Calculated properties

When monoclinic Ca$_{2}$Mn$_{2}$C$_{3}$ in C2/m is calculated with r²SCAN, the orbital-resolved DOS at E$_{F}$ for Ca 3d (eV⁻¹ per Ca atom) is 0.17, the orbital-resolved DOS at E$_{F}$ for Mn 3d (eV⁻¹ per Mn atom) is 0.75 and the orbital-resolved DOS at E$_{F}$ for C 2p (eV⁻¹ per C atom) is 0.13.
We ran r²SCAN on monoclinic YAgAu$_{3}$ in P2$_{1}$/m and found that its orbital-resolved DOS at E$_{F}$ for Y 4d (eV⁻¹ per Y atom) is 0.69, its orbital-resolved DOS at E$_{F}$ for Ag 4d (eV⁻¹ per Ag atom) is 0.035 and its orbital-resolved DOS at E$_{F}$ for Au 5d (eV⁻¹ per Au atom) is 0.052.